DFT results

Compound & Symmetry & System & Functional & Remark & Result \\
\hline
In$_{2}$Pd$_{3}$PtY$_{2}$ & P3m1 & $\mathrm{Cd_{In}}$ center (next to 6 Pd), on 1 of 8 sublattice sites & r2SCAN & - & substitution energy 0.49 eV \\
CuGaLaMg & F$\bar{4}$3m & - & r2SCAN & - & lattice constant a 6.997 Å \\
ordered Zr$_{0.4}$Ti$_{0.6}$N & Immm & neutral $\mathrm{B_{i}}$ center, cell size N$_{atoms}$ = 50 & HSE06 & - & density of states within about 0.4 eV of the Fermi level 0.306 states/eV per atom \\
K$_{2}$Li$_{4}$LuScSb$_{4}$ & C2/m & - & HSE06 & doubtful: it includes the strain energy of another functional's geometry & energy of mixing from KLi2LuSb2 and KLi2ScSb2 in the P-3m1 structure 2.932 meV/atom \\